Calculated properties

## Pb3CdSSe3 in No. 99, +0.5% isotropic strain within the (001) plane
vdW-DF2 results
volume: 30.8 Å³/atom

## IrCu5 in No. 155
HSE results
formation energy: 0.10 eV/atom

## ZrTiVS6 in No. 8, keeping the ZrTiVSe6 lattice
r²SCAN results
net magnetic moment: 0.11 μB/atom

## C34H20F4O2 in No. 2, at 1.5 gigapascals
HSE06+D3(BJ) results
remark: without LO-TO splitting
highest zone-center phonon frequency: 3278 cm-1

## ZrTa2TiO8 in No. 10, at 7.5 gigapascals
HSE results
computed band gap: 0.00 eV

## SrNiGa3 in No. 107
PET-OMat-S (machine-learned potential) results
volume: 19.7 Å³/atom

## Ge4SSeTe2 in C2/m
PET-OMat-S (machine-learned potential) results
formation energy: -0.12 eV/atom

## CeIrGe3 in No. 107
HISS results
net magnetic moment: 0.20 μB/atom

## BaSr3O3 in Imm2
SevenNet-l3i5 (machine-learned potential) results
bulk modulus: 42 GPa

## Zn7Ni in No. 225
GGA-PBEsol results
bulk modulus: 115 GPa

## Ti3AuIn2 in No. 123, +3% (001) biaxial strain, out-of-plane dimension fixed
LDA results
density of states within about 0.2 eV of the Fermi level: 0.998 states/eV per atom

## Co10CuPd in P-6m2
GGA-PBEsol results
remark: doubtful
spin polarisation near the Fermi level: -58.86 %

## 2H-CuAlO2 in No. 194
G0W0+BSE results
refractive index at 589 nm with excitons: 2.648

## Ag in No. 225, +1.5% (110) biaxial strain, out-of-plane dimension fixed
SevenNet-0 (machine-learned potential) results
energy relative to the unstrained cell: 4.691 meV/atom
mean in-plane stress, positive in tension: 2.662 GPa

## PbCdSn2Te4 in No. 139
SCAN+rVV10 results
computed band gap: 0.00 eV

## Ag2SiSe2S in No. 36
HSE results
mean electron effective mass: 0.19 m_e